| Compound | Case | Theory | Remark | Total electron impact ionisation cross-section at 70 eV [Å²] | Total electron impact ionisation cross-section at 100 eV [Å²] | Total electron impact ionisation cross-section at 200 eV [Å²] | Total electron impact ionisation cross-section at 500 eV [Å²] | Total electron impact ionisation cross-section at 1000 eV [Å²] |
|---|---|---|---|---|---|---|---|---|
| gaseous CuCl(C2H4) | name: chloro(ethylene)copper | binary-encounter-Bethe (BEB) theory on Hartree-Fock orbitals with an ωB97M-V threshold | not checked against measurements; Hartree-Fock's electronic state may differ from DFT's | 10.8 | 10.8 | 9.18 | 5.86 | 3.71 |
| gaseous ZrH(NHMe)3 | name: hydridotris(methylamido)zirconium | binary-encounter-Bethe (BEB) theory on Hartree-Fock orbitals with an ωB97M-V threshold | not checked against measurements; Hartree-Fock's electronic state may differ from DFT's | 20.3 | 19.8 | 15.8 | 9.31 | 5.65 |
| gaseous SH(OMe) | name: hydrido(methoxo)sulfur | binary-encounter-Bethe (BEB) theory on Hartree-Fock orbitals with an ωB97M-V threshold | not checked against measurements | 7.94 | 7.79 | 6.24 | 3.68 | 2.24 |
| gaseous Cu(OMe) | name: methoxocopper | binary-encounter-Bethe (BEB) theory on Hartree-Fock orbitals with an ωB97M-V threshold | not checked against measurements; Hartree-Fock's electronic state may differ from DFT's | 8.00 | 8.23 | 7.36 | 4.92 | 3.18 |
| gaseous TeMe(SH) | name: methyl(sulfanyl)tellurium | binary-encounter-Bethe (BEB) theory on Hartree-Fock orbitals with an ωB97M-V threshold | not checked against measurements | 12.2 | 11.3 | 8.36 | 4.65 | 2.75 |
| gaseous Al(OAc) | name: (acetato)aluminium | binary-encounter-Bethe (BEB) theory on Hartree-Fock orbitals with an ωB97M-V threshold | not checked against measurements | 9.62 | 9.43 | 7.62 | 4.56 | 2.79 |
| gaseous GeCl3 | name: trichlorogermyl radical | binary-encounter-Bethe (BEB) theory on Hartree-Fock orbitals with an ωB97M-V threshold | not checked against measurements | 11.9 | 11.4 | 8.74 | 4.98 | 2.97 |
| gaseous PEt | name: ethylphosphorus | binary-encounter-Bethe (BEB) theory on Hartree-Fock orbitals with an ωB97M-V threshold | not checked against measurements | 9.43 | 8.92 | 6.79 | 3.85 | 2.30 |
| gaseous RuHF | name: fluorohydridoruthenium | binary-encounter-Bethe (BEB) theory on Hartree-Fock orbitals with an ωB97M-V threshold | not checked against measurements; Hartree-Fock's electronic state may differ from DFT's; a ground state's spin is unsure | 5.84 | 5.93 | 5.10 | 3.22 | 2.02 |
| gaseous RuH(PF3)3 | name: hydridotris(trifluorophosphine)ruthenium | binary-encounter-Bethe (BEB) theory on Hartree-Fock orbitals with an ωB97M-V threshold | not checked against measurements; Hartree-Fock's electronic state may differ from DFT's | 18.2 | 19.4 | 17.6 | 11.5 | 7.33 |
| gaseous GaH(OEt) | name: ethoxohydridogallium | binary-encounter-Bethe (BEB) theory on Hartree-Fock orbitals with an ωB97M-V threshold | not checked against measurements | 10.2 | 10.1 | 8.26 | 5.10 | 3.19 |
| gaseous LiCl | name: lithium chloride | binary-encounter-Bethe (BEB) theory on Hartree-Fock orbitals with an ωB97M-V threshold | not checked against measurements | 6.08 | 5.58 | 4.10 | 2.28 | 1.35 |
| gaseous SiHEt | name: ethylhydridosilicon | binary-encounter-Bethe (BEB) theory on Hartree-Fock orbitals with an ωB97M-V threshold | not checked against measurements | 9.72 | 9.15 | 6.91 | 3.91 | 2.33 |
| gaseous Se(NMe2)(OH) | name: (dimethylamido)(hydroxo)selenium | binary-encounter-Bethe (BEB) theory on Hartree-Fock orbitals with an ωB97M-V threshold | not checked against measurements | 13.0 | 12.7 | 10.2 | 6.00 | 3.65 |
| gaseous Se(SH) | name: (sulfanyl)selenium | binary-encounter-Bethe (BEB) theory on Hartree-Fock orbitals with an ωB97M-V threshold | not checked against measurements | 8.07 | 7.46 | 5.50 | 3.04 | 1.80 |
| gaseous Rh(PF3) | name: (trifluorophosphine)rhodium | binary-encounter-Bethe (BEB) theory on Hartree-Fock orbitals with an ωB97M-V threshold | not checked against measurements; Hartree-Fock's electronic state may differ from DFT's | 10.6 | 11.0 | 9.57 | 6.11 | 3.84 |
| gaseous Nb(SiH3)Cl4 | name: tetrachloro(silyl)niobium | binary-encounter-Bethe (BEB) theory on Hartree-Fock orbitals with an ωB97M-V threshold | not checked against measurements; Hartree-Fock's electronic state may differ from DFT's | 19.8 | 19.0 | 14.8 | 8.50 | 5.11 |
| gaseous Si(CH2Ph)Cl3 | name: (benzyl)trichlorosilane | binary-encounter-Bethe (BEB) theory on Hartree-Fock orbitals with an ωB97M-V threshold | not checked against measurements | 25.8 | 25.0 | 19.7 | 11.4 | 6.89 |
| gaseous GaMe3 | name: trimethylgallium (TMGa) | binary-encounter-Bethe (BEB) theory on Hartree-Fock orbitals with an ωB97M-V threshold | not checked against measurements | 12.4 | 12.0 | 9.55 | 5.73 | 3.55 |
| gaseous MoCl3(OiPr) | name: trichloro(isopropoxo)molybdenum | binary-encounter-Bethe (BEB) theory on Hartree-Fock orbitals with an ωB97M-V threshold | not checked against measurements; Hartree-Fock's electronic state may differ from DFT's | 21.3 | 21.0 | 16.9 | 10.0 | 6.08 |
| gaseous LaI3 | name: lanthanum triiodide | binary-encounter-Bethe (BEB) theory on Hartree-Fock orbitals with an ωB97M-V threshold | not checked against measurements; Hartree-Fock's electronic state may differ from DFT's | 20.2 | 18.4 | 13.3 | 7.32 | 4.31 |
| gaseous ZnEt2(OMe2) | name: (dimethyl ether)diethylzinc | binary-encounter-Bethe (BEB) theory on Hartree-Fock orbitals with an ωB97M-V threshold | not checked against measurements | 21.5 | 21.1 | 17.2 | 10.5 | 6.47 |
| gaseous ZrCpMe3 | name: (cyclopentadienyl)trimethylzirconium | binary-encounter-Bethe (BEB) theory on Hartree-Fock orbitals with an ωB97M-V threshold | not checked against measurements; Hartree-Fock's electronic state may differ from DFT's | 24.3 | 23.5 | 18.5 | 10.8 | 6.51 |
| gaseous SiH3(SH) | name: (sulfanyl)silane | binary-encounter-Bethe (BEB) theory on Hartree-Fock orbitals with an ωB97M-V threshold | not checked against measurements | 8.25 | 7.69 | 5.70 | 3.17 | 1.88 |